Q: What does PBEsol give for orthorhombic NbNi3 in Pmmn?
A: The Allen–Dynes logarithmic average frequency is 20.4 meV and the λ⟨ω²⟩ is 139 meV².